Computed values

With LAK on r²SCAN geometries, we obtain for an O atom (bonded to 3 In and 1 Ga; to 2 In and 1 Ga without the defect; 3.63 Å from the defect) at interstitial H (charge -1; as H on metal; nearest metals In at 1.8 Å, In at 2.2 Å, Zn at 2.8 Å, In at 3.2 Å and Ga at 3.4 Å) in amorphous oxide with a metal composition of In:Ga:Zn = 3:2:1 (remark: such values missed their lab check; a learned potential made the glass; usually not the lowest form at this charge) a quadrupole coupling C_Q of ¹⁷O of -3.08 MHz.
With binary-encounter-Bethe (BEB) theory on G0W0 levels//ωB97X-D3(BJ), we obtain for gaseous Mo(iPrCp) (name: (isopropylcyclopentadienyl)molybdenum) (remark: not checked against measurements) a total electron-impact ionization cross section at 50 eV of 28.2 Å², a total electron-impact ionization cross section at 70 eV of 29.0 Å², a total electron-impact ionization cross section at 100 eV of 27.7 Å², a total electron-impact ionization cross section at 200 eV of 21.5 Å², a total electron-impact ionization cross section at 500 eV of 12.4 Å² and a total electron-impact ionization cross section at 1000 eV of 7.50 Å².
With r²SCAN, we obtain for N on O's site next to Si on Y's site in cubic Y2O3 (Ia-3) (charge 0, on the Y site with 6 O at 2.25 to 2.33 Å, atom: N with 1 Si at 1.74 Å and 3 Y at 2.43 to 2.48 Å, part of the defect) a Bader charge of N (ground state) of -2.11 e.
With r²SCAN+rVV10, we obtain for the reaction Si-H* + Si(NMe2)4 → Si-Si(NMe2)3* + HNMe2 (ligand exchange on a hydrogen-ended surface) on Si(100)-(2×1):H (one H per dimer atom) (1.18 nm² cell) a zero-point correction to the adsorption energy before reaction of 0.01 eV and a zero-point correction to the reaction energy (from the separated reactants to the separated products) of 0.06 eV.
With ωB97M-V/SMD//B3LYP-D4 with no outer waters, we obtain for aqueous [WO(C3H2O4)(OH)(H2O)2] (distorted octahedral, doublet, ligand bound by 2 carboxyl O; ligand, in any protonation state: malonate) a lowest Wiberg bond order from W to the ligand's carboxyl O of 0.50, a highest Wiberg bond order from W to the ligand's carboxyl O of 0.59, a Wiberg bond order from W to oxo of 1.85, a Wiberg bond order from W to hydroxide of 0.77, a lowest Wiberg bond order from W to water of 0.21 and a highest Wiberg bond order from W to water of 0.37.
Calculations on the gas-phase formation of Rh(CH3S)F5 and HF from RhF6 and CH3SH by protonolysis with ωB97X-D3(BJ) yield a H-F distance (new bond in the second product) of 0.93 Å and a H-F Mayer bond order (new bond in the second product) of 0.97.
Calculations on a Si atom (bonded to 3 O and C) of intact adsorbed SiPh(OMe)3 on bare Mo(110) (coverage 0.65 per nm²) with r²SCAN ΔSCF on r²SCAN+rVV10 geometries (remark: not checked against measurements) yield a core-level Si 2p3/2 binding-energy shift (relative to Si bonded to 3 O and C in gaseous SiPh(OMe)3, after adding the adsorbate-free surface's work function) of 0.03 eV, an initial-state part of the Si 2p3/2 shift (relative to Si bonded to 3 O and C in gaseous SiPh(OMe)3, after adding the adsorbate-free surface's work function) of 2.16 eV and a final-state (screening) part of the Si 2p3/2 shift (relative to Si bonded to 3 O and C in gaseous SiPh(OMe)3, after adding the adsorbate-free surface's work function) of -2.13 eV.
With r²SCAN on r²SCAN+rVV10 geometries, we obtain for a surface Al atom (bonded to 3 N, and to N of the adsorbate; 0.1 Å above the adsorbate-free surface's top heavy atom; one of 3 alike) beside reacted Hf(NEtMe)4 (split into C9H24HfN3 (on Al and N) and C3H8N (on Al)) on clean (10-10) surface of AlN (coverage 0.59 per nm²) (remark: other products may be lower) a Bader charge of Al (ground state) of 2.40 e, a Bader charge of Al (with the core hole, counting its charge) of 2.65 e and a range of the initial-state Al 2p3/2 shifts over the like atoms (highest less lowest) of 0.34 eV.
With r²SCAN+rVV10, we obtain for the band of the Mo-O stretch of O bonded to Mo and W (mixed with the W-O stretch of O bonded to Mo and W; one mode per cell) at the reacting site after the step MoO2Cl2 → MoO2Cl* + Cl* on adsorbate-free W(110) (1.1 nm² cell) (remark: such values missed their lab check in r2SCAN+rVV10; the product may have lower forms) a harmonic wavenumber of 650 cm-1.
Calculations on single-layer NbOI2-type TaOClI in which Cl and I occupy alternate bridge sites and each short metal pair straddles a bridging Cl (in a form with the metals paired across the other halogen, from a polar start, on its own relaxed lattice) with GGA-PBEsol (remark: not checked against measurements; it has no polar well) yield an energy relative to the polar form of 57.49 meV per 8-atom cell.
Calculations on the recoil ejection of SiF2 from the surface of rearranged form of amorphous SiO2 with free OH, then modified (added HF: 5.5 per nm²) (kick along the outward normal to the group SiF2 as a whole, which has 2 Si-O bonds to the surface and whose Si lies 2.10 Å below the highest atom, 1.45 nm² cell at 0 K, one trajectory after a recoil of 19.89 eV, the departing fragment being the kicked atoms with any ligands that hung on them, less any that have broken away) with r²SCAN molecular dynamics (remark: a learned potential made the glass) yield a magnetic moment within the departing fragment's atomic spheres (at 72.84 fs) of 0.22 μB, a magnetic moment within the departing fragment's atomic spheres (at 95.34 fs) of 0.08 μB, a magnetic moment within the departing fragment's atomic spheres (at 119.34 fs) of 0.03 μB and a magnetic moment within the departing fragment's atomic spheres (at 152.34 fs) of 0.00 μB.
Calculations on a (Mg_Zn)₂ complex at the 180° domain wall lying in the (21-30) plane of wurtzite ZnO (an IDB* with a kink every 2½ cells, whose step moves those kinks, charge 0, defect at (0.333, 0.667, 0) and (-0.667, -0.333, 0) of the non-polar parent's cell, one defect per 89 Å² of wall) with r²SCAN on r²SCAN+rVV10 geometries (remark: not checked against measurements) yield a binding energy to the wall (positive if they attract) of 0.029 eV and a size of its energy difference between the two domains of 0.000 eV.
Calculations on Pt migration by the vacancy mechanism in RuSi (Pm-3m) (on Si's site, paired with a vacancy of Si) with r²SCAN yield a Bader charge of Pt (in the lowest state) of -0.52 e, a magnetic moment of Pt (in the lowest state) of 0 μB, a relaxation volume (in the lowest state) of -0.5 Å³, a shortest Pt-Ru distance (in the lowest state) of 2.59 Å and a shortest Pt-Si distance (in the lowest state) of 2.89 Å.
Calculations on interstitial H in zinc-blende ZnSe (F-43m) (net spin 1 μB at charge 0 and 0 μB at charge -1) with HISS (remark: one charge is never the lowest (negative U); such values missed their lab check) yield a vertical emission energy if radiative (electron capture at charge 0) of 0.29 eV, a vertical photoionization energy (electron release from charge -1) of 2.44 eV, a vertical emission energy if radiative (hole capture at charge -1) of 0.42 eV and a vertical photoionization energy (hole release from charge 0) of 2.57 eV.
With r²SCAN, we obtain for an O atom (bonded to 2 In and 1 Ga; to 3 In and 1 Ga without the defect; 2.24 Å from the defect) at an O vacancy (charge +2; the missing O was bonded to 1 In and 2 Ga; nearest metals Ga at 2.1 Å, In at 2.1 Å, Ga at 2.2 Å, Ga at 2.6 Å and Ga at 3.4 Å) in amorphous In-Ga oxide (In:Ga = 1:2) (remark: such values missed their lab check; a learned potential made the glass) a quadrupole coupling C_Q of ¹⁷O of 3.80 MHz and a field-gradient asymmetry η of 0.64.
With r²SCAN on PBEsol geometries, we obtain for randomly distributed substitutional Cu on Ir sites in iridium (Fm-3m) (12.0 per 100 lattice sites) a density of states at the Fermi level of 0.89 states/(eV atom).
Calculations on a 5-layer WSe2 film with layer sequence AbA BcB AbA BaB CbC (anion sites in capitals, lettered from the bottom) (sites lettered from the bottom, anions in capitals) with optB86b-vdW (remark: not checked against measurements; sensitive to the choice of valence shells) yield an interlayer binding energy (per interface) of 24.98 meV/Å².
With optB86b-vdW on r²SCAN geometries, we obtain for In diffusion via vacancies in hafnium(IV) carbide (Fm-3m) (on C's site, paired with a vacancy of C, rich limits set by the pure elements or spontaneous vacancies, ignoring other compounds) (remark: the same calculation in r2SCAN missed its lab check; diffusion in real samples may be far faster) an activation energy of diffusion with equilibrium vacancies (Hf-rich) of 3.54 eV and an activation energy of diffusion with equilibrium vacancies (C-rich) of 4.96 eV.
With HSE06-D3(BJ)//r²SCAN+rVV10, we obtain for the ligand transfer O* + Hhfac → O-H* + hfac*, which hands hfac to a top Ca atom (originally bonded to 5 O) on bare CaO(100) (1.37 nm² cell) (remark: not checked against measurements) a reaction energy (from the separated reactants to the product) of -3.07 eV.
With DD-PBE0 on HSE06 geometries, we obtain for Mg on Al's site next to N on O's site in α-Al2O3 (R-3c) (charge +1, spin 1/2, about C1 symmetry, nucleus: Mg with 5 O at 1.85 to 2.22 Å and 1 N at 2.15 Å, part of the defect, 2.15 Å from the atom with the most spin) a quadrupole coupling eQVzz/h of ²⁵Mg of -10.3 MHz and a net spin on the atom (in its Voronoi cell) of 0.010 electrons.
Calculations on the etch step (*Si)3CH + F(g) → (*Si)3C• + HF(g) (F• taking H) on 4H-SiC(000-1) surface terminated by one H on every topmost C atom (0.98 nm² cell) with HSE06-D3(BJ)//r²SCAN+rVV10 with a CCSD(T) cluster correction (remark: this method missed its lab check on barriers; no saddle was found; on the hexagonally stacked one of this polytype's two terraces; semilocal DFT tends to lower or remove radicals' barriers; the barrier from the intact adsorbed state is unknown) yield an overall barrier (largest rise from any state to a later one, desorption included) of 0.34 eV.
Calculations on the reaction NiCp(NO)(g) + 11 O3(g) → Ni(s) + 5 CO2(g) + 3/2 H2(g) + NO(g) + 11 O2(g) + H2O(g) with ωB97M-V with measured sublimation enthalpies (remark: this method missed its lab check) yield a reaction enthalpy at 298 K of -45.10 eV.
With optB88-vdW on rev-vdW-DF2 geometries, we obtain for an ordered monolayer of the alkene C12H7F17 (C-H* + R-CH=CH2 → C-CH2CH2R*, R = 1H,1H,2H,2H-perfluorodecyl) on diamond(111), with one H on each top C atom (3.04 molecules per nm², 1 per cell) (remark: not checked against measurements) a reaction energy per molecule (from the uncoated surface and the gas, negative if favourable) of -1.54 eV.
Calculations on the band of the symmetric N-C stretch of CH3 bonded to N (4 modes per cell) at the reacting site after the step Ti(NMe2)4 → Ti(NMe2)3* + NMe2* on Ru(0001) with a (2×2) O adlayer at quarter-monolayer coverage in hcp hollows (1.0 nm² cell) with GGA-PBEsol (remark: such values missed their lab check in r2SCAN+rVV10; the product may have lower forms) yield a harmonic wavenumber (intensity-weighted mean) of 959 cm-1.
Calculations on the reaction HF* → F* + H* on Si-terminated MnP-type RhSi(011) (axes b < a < c) precovered with 10.1 F per nm² (1.58 nm² cell) with harmonic transition-state theory on RPBE//rev-vdW-DF2 (remark: the layer has a lower arrangement that the search missed; the surface itself rearranges; counts from the reactant's rearranged layer; the top may be too high, as its layer is in a higher form than the reactant's; may include a further rebuilding of the surface; any barrier to entering the layer is left out) yield a log10 of the reaction probability per collision from the gas (300 °C, if the layer doesn't block it) of -6.4.
With r²SCAN+rVV10, we obtain for the reaction As-Se + NH3 → As-NH2 + H-Se of one molecule with one As-Se bond in As2Se3 (amorphous) (at one 2.43 Å bond picked for a low transition state and for a low product, with the attacked As bonded to 3 Se, and the leaving Se to 2 As at an angle of 91° to the bond, with the molecule beside it, before it reacts) (remark: a learned potential made the glass) a Bader charge of the attacked As of 0.50 e, a Bader charge of the leaving Se of -0.38 e, a Bader charge of the molecule's N of -1.23 e and a Bader charge of the transferred H of 0.44 e.
Calculations on an O atom (bonded to 2 In and 1 Ga; 3.13 Å from the defect) at interstitial H (charge +1; as a hydroxyl; nearest metals In at 2.6 Å, In at 2.6 Å, In at 2.6 Å, Zn at 2.7 Å and Zn at 3.0 Å) in amorphous InGaZnO4 (cooled at 3 K/ps) with HSE06 on r²SCAN geometries (remark: such values missed their lab check; a learned potential made the glass) yield a quadrupole coupling C_Q of ¹⁷O of 5.17 MHz.
Calculations on La- and Ta-codoped o-Hf0.5Zr0.5O2 (Pca2₁), La at 6.25% and Ta at 6.25% of the cation sublattice ((001) film at 0% biaxial strain, one quasi-random Hf14Zr14La2Ta2O64 cell, uniform polarization reversal through the tetragonal structure) with GGA-PBEsol (remark: the same calculation in r2SCAN+rVV10 missed its lab check; probably an upper bound; real films switch at far lower fields) yield an intrinsic coercive field from the path's steepest slope (forward) of 10.1 MV/cm and an intrinsic coercive field from the path's steepest slope (backward) of 10.1 MV/cm.
Calculations on the reaction Ga(C2H5)3(g) → Ga(C2H5)2* + C2H5* (dissociative adsorption; Ga(C2H5)2 goes to the As atom and C2H5 to the Ga atom) at the two atoms of one dimer (bare Ga and bare As) on clean (001) surface of GaAs in the c(4×4)α reconstruction (the dimer is the middle one of its block, 1.28 nm² cell) with HSE06-D3(BJ)//r²SCAN+rVV10 (remark: not checked against measurements) yield an adsorption energy before reaction (negative if bound) of -1.11 eV and a reaction energy (from the separated reactants to the product) of -1.88 eV.
Calculations on Os diffusion via vacancies in hafnium(III) nitride (Fm-3m) (on Hf's site, paired with a vacancy of Hf) with optB86b-vdW on r²SCAN geometries (remark: not checked against measurements; activation energies built on it missed their lab check) yield a migration barrier (in all three dimensions) of 2.89 eV and a top of the highest hop in which the guest moves (above the lowest guest-vacancy pair) of 2.89 eV.
With ωB97X-D3(BJ), we obtain for the homogeneous gas reaction NiCl2 + SiF2 → Ni(SiClF2)Cl (bond insertion) (remark: the bond is only partly broken in the product) a reaction entropy at 298 K and 1 bar of -162.7 J/(mol K) and a zero-point contribution to the reaction enthalpy of 8.6 kJ/mol.
With r²SCAN, we obtain for an O atom (neighbours Zn at 1.88 Å (which has 3 O), Zn at 1.92 Å (4 O), Zn at 1.98 Å (4 O); 3.53 Å from the defect) at an O vacancy holding one H (charge 0; as H on metal; the missing O was bonded to 1 In and 3 Zn; nearest metals Zn at 1.6 Å, In at 2.1 Å, Zn at 2.1 Å, Zn at 2.1 Å and Zn at 3.1 Å) in amorphous indium zinc oxide with an atomic In:Zn ratio of 1:3 (remark: a learned potential made the glass; it may ionize in a larger cell; this form is never the stable one in HSE06) a net s spin on the atom (in its PAW sphere) of 0.004 electrons and a net p spin on the atom (in its PAW sphere) of 0.048 electrons.